formula; symmetry; case; theory; result
ZrIrSn; P-62m; wavelength: 633, thickness: 10; r2SCAN+rVV10; "lowest plasma energy E_p over electric-field directions 0.82 eV; reflectivity at 633 nm 48 %; −Re(ε)/Im(ε) at a wavelength of 633 nm 0.00; CIELAB lightness 76; a* 0.00; CIE 1976 colour parameter b* -2"
Pt3CuAl8; I4/mmm; -; DFT (r2SCAN); "lowest plasma energy E_p over electric-field directions 7.12 eV; fraction of incident solar radiation absorbed by a flat surface 19 %; −Re(ε)/Im(ε) at a wavelength of 532 nm 2.71; reflectivity at 532 nm 80 %; visible light transmittance of a film 10 nm thick 57 %; polarization contrast in reflectance at 532 nm 0 points"
Ca2Cu3ZnSi4; P-4m2; wavelength: 555, thickness: 10; DFT-PBEsol; "lowest plasma energy E_p over electric-field directions 4.78 eV; second-largest principal plasma energy ħω_p as a fraction of the largest 1; reflectivity at 555 nm 44 %; −Re(ε)/Im(ε) at a wavelength of 555 nm 0.00; CIELAB lightness 73; a* 2"
MgP; Fm-3m; -; DFT (r2SCAN); "lowest plasma energy E_p over electric-field directions 6.18 eV; fraction of incident solar radiation absorbed by a flat surface 26 %; −Re(ε)/Im(ε) at a wavelength of 532 nm 2.27; reflectivity at 532 nm 73 %; visible light transmittance of a film 10 nm thick 73 %; polarization contrast in reflectance at 532 nm 0 points"
half-Heusler MgPdSb; F-43m; wavelength: 633, thickness: 10; DFT-PBE; "lowest plasma energy E_p over electric-field directions 5.99 eV; width of the transparency window above the lowest plasmon 0.00 eV; reflectivity at 633 nm 9 %; −Re(ε)/Im(ε) at a wavelength of 633 nm 0.00; CIELAB lightness 55; a* -5"
YCBr; C2/m; -; r2SCAN+rVV10; "lowest plasma energy E_p over electric-field directions 0.39 eV; fraction of incident solar radiation absorbed by a flat surface 54 %; −Re(ε)/Im(ε) at a wavelength of 633 nm 0.00; reflectivity at 633 nm 35 %; visible light transmittance of a film 10 nm thick 93 %; polarization contrast in reflectance at 633 nm 82 points"
Sr3Pd3GeP2; P-62m; wavelength: 633, thickness: 10; DFT (r2SCAN); "lowest plasma energy E_p over electric-field directions 2.65 eV; width of the transparency window above the lowest plasmon 0.00 eV; reflectivity at 633 nm 52 %; −Re(ε)/Im(ε) at a wavelength of 633 nm 0.57; CIELAB lightness 75; a* 3"
AuBe5-type ZrCu5; -; -; DFT (r2SCAN); "lowest plasma energy E_p over electric-field directions 4.07 eV; fraction of incident solar radiation absorbed by a flat surface 38 %; −Re(ε)/Im(ε) at a wavelength of 633 nm 0.21; reflectivity at 633 nm 62 %; visible light transmittance of a 10 nm thick film 23 %"
TcRu2RhB6; P-6m2; wavelength: 633, thickness: 10; DFT (r2SCAN); "lowest plasma energy E_p over electric-field directions 2.51 eV; reflectivity at 633 nm 46 %; −Re(ε)/Im(ε) at a wavelength of 633 nm 0.00; CIELAB lightness 73; a* 1; CIE 1976 colour parameter b* 1"
MgHgIn; P4mm; wavelength: 250, thickness: 10; DFT-PBEsol; "lowest plasma energy E_p over electric-field directions 7.40 eV; reflectivity at 250 nm 84 %; −Re(ε)/Im(ε) at a wavelength of 250 nm 4.18; CIELAB lightness 95; a* 0.00; CIE 1976 colour parameter b* 0.00"
CaBiI; P4/nmm; -; r2SCAN+rVV10; "lowest plasma energy E_p over electric-field directions 0.46 eV; fraction of incident solar radiation absorbed by a flat surface 43 %; −Re(ε)/Im(ε) at a wavelength of 633 nm 0.21; reflectivity at 633 nm 65 %"
YPt2In; Fm-3m; wavelength: 633, thickness: 10; DFT-PBEsol; "lowest plasma energy E_p over electric-field directions 6.49 eV; second-largest principal plasma energy ħω_p as a fraction of the largest 1; reflectivity at 633 nm 74 %; −Re(ε)/Im(ε) at a wavelength of 633 nm 1.68; CIELAB lightness 77; a* 14"
TlIrO3; P6_3/mmc; wavelength: 633, thickness: 10; DFT (r2SCAN); "lowest plasma energy E_p over electric-field directions 1.85 eV; width of the transparency window above the lowest plasmon 0.91 eV; reflectivity at 633 nm 15 %; −Re(ε)/Im(ε) at a wavelength of 633 nm 0.00; CIELAB lightness 47; a* 1"
LiMg2Pt3Sb3; P3m1; -; DFT (r2SCAN); "lowest plasma energy E_p over electric-field directions 5.31 eV; fraction of incident solar radiation absorbed by a flat surface 31 %; −Re(ε)/Im(ε) at a wavelength of 633 nm 2.42; reflectivity at 633 nm 78 %; visible light transmittance of a film 10 nm thick 75 %"
WNi4P16; C2/c; wavelength: 633, thickness: 10; DFT (r2SCAN); "lowest plasma energy E_p over electric-field directions 1.35 eV; second-largest principal plasma energy ħω_p as a fraction of the largest 0.96; reflectivity at 633 nm 47 %; −Re(ε)/Im(ε) at a wavelength of 633 nm 0.00; CIELAB lightness 75; a* -1"
ScTc3C; Pm-3m; wavelength: 450, thickness: 10; DFT-PBEsol; "lowest plasma energy E_p over electric-field directions 5.01 eV; reflectivity at 450 nm 59 %; −Re(ε)/Im(ε) at a wavelength of 450 nm 0.00; CIELAB lightness 75; a* -2; CIE 1976 colour parameter b* -10"